Calculated properties

1. Ga2AlP2As [I-4m2], (100) slab, 7.8 Å slab: HSE06@PBE calculated band gap Eg 1.81 eV
2. intermetallic AuAlGa [F-43m], (110) slab, 10.6 Å slab: WC calculated band gap Eg 0.00 eV
3. CdSO4 (cadmium sulfate) [Cmcm]: HSE06@PBE calculated band gap Eg 5.19 eV
4. hafnium titanium nitride HfTiN [Pmn21], (010) slab, 10.3 Å slab: PBE calculated band gap Eg 0.00 eV